{"formula": "A15 Mo", "xc": "HSE", "average DOS within approximately ±0.2 eV of the Fermi level [states/eV per atom]": 0.393}